Calculated properties

MgNi<sub>9</sub>Ge<sub>2</sub> (magnesium nickel germanide) [P4/mmm, No. 123] | r2SCAN | reflectivity at 450 nm 62 % | reflectivity at 550 nm 67 % | reflectivity at 633 nm 67 % | reflectivity at 650 nm 68 %
PtCuSi (platinum copper silicide) [Pnma, No. 62] | r2SCAN | reflectivity at 450 nm 49 % | reflectivity at 550 nm 49 % | reflectivity at 633 nm 52 % | reflectivity at 650 nm 53 %
La<sub>2</sub>Pd<sub>5</sub>Au<sub>12</sub> intermetallic [R-3m, No. 166] | r2SCAN | reflectivity at 450 nm 53 % | reflectivity at 550 nm 55 % | reflectivity at 633 nm 55 % | reflectivity at 650 nm 55 %
VNi6Zn [P4/mmm] | r2SCAN | reflectivity at 450 nm 68 % | reflectivity at 550 nm 71 % | reflectivity at 633 nm 71 % | reflectivity at 650 nm 72 %
LaTiTaIr<sub>2</sub> intermetallic [I-4m2, No. 119] | r2SCAN | reflectivity at 450 nm 43 % | reflectivity at 550 nm 50 % | reflectivity at 633 nm 53 % | reflectivity at 650 nm 53 %
SrPd2SnAs [P4/nmm] | r2SCAN | reflectivity at 450 nm 37 % | reflectivity at 550 nm 54 % | reflectivity at 633 nm 62 % | reflectivity at 650 nm 64 %
Mg<sub>3</sub>CuSi<sub>2</sub> (magnesium copper silicide) [Pnma, No. 62] | r2SCAN | reflectivity at 450 nm 50 % | reflectivity at 550 nm 55 % | reflectivity at 633 nm 60 % | reflectivity at 650 nm 61 %
Zr5Te4 [I4/m] | r2SCAN | reflectivity at 450 nm 37 % | reflectivity at 550 nm 41 % | reflectivity at 633 nm 48 % | reflectivity at 650 nm 48 %